Computed values

GGA-PBEsol predicts that L12 FePd₃ has a volume of 14.1 Å³/atom.

AM05 gives pyrite-type palladium diantimonide a density of states within about 0.4 eV of the Fermi level of 0.342 states/eV per atom.